DFT results

1. orthorhombic Pd₂Cd₃ (space group Immm): r²SCAN+rVV10 heat of formation -0.38 eV per atom